- In4Al3Sb7 (R3m), R3m chemical order, 43% hetero-pairs: DFT-PBEsol cell volume per atom 32 Å^3/atom